First-principles data

gallium nitride (GaN), Li-for-Ga substitution complexed with Li at an interstitial site (Li_Ga–Li_i), charge 0, spin 1/2, about Cs symmetry, nucleus: Li with 3 N at 1.96 to 2.05 Å, 1 Li at 2.03 Å and 4 Ga at 2.43 to 2.62 Å, part of the defect, 1.96 Å from the atom with the most spin; HSE06; contact hyperfine coupling to the lithium-7 nucleus: 10.6 MHz; dipolar HFCC A_dip of ⁷Li (A∥ = A_iso + 2A_dip): 4.16 MHz; ⁷Li quadrupole coupling constant (QCC): -0.27 MHz; EFG asymmetry (Vxx − Vyy)/Vzz: 0.14; local spin population from Voronoi analysis: 0.029 electrons; local s-channel spin population (PAW-sphere projection): 0.001 electrons
wurtzite AlN (P63mc), Li on Al's site next to Mg on Al's site, charge -1, spin 1, about Cs symmetry, nucleus: Li with 4 N at 1.92 to 2.23 Å, part of the defect, 2.15 Å from the atom with the most spin; PBEsol on HSE06 geometries; contact hyperfine coupling to the lithium-7 nucleus: -6.72 MHz; dipolar HFCC A_dip of ⁷Li (A∥ = A_iso + 2A_dip): -1.14 MHz; ⁷Li quadrupole coupling constant (QCC): 0.30 MHz; local spin population from Voronoi analysis: 0.059 electrons